First-principles data

the Be2Hf(11-20) surface (space group P6/mmm, no. 191) (11.3 Å film) was studied in optB86b-vdW, where its DOS within ~0.2 eV of EF equals 0.905 states/eV per atom.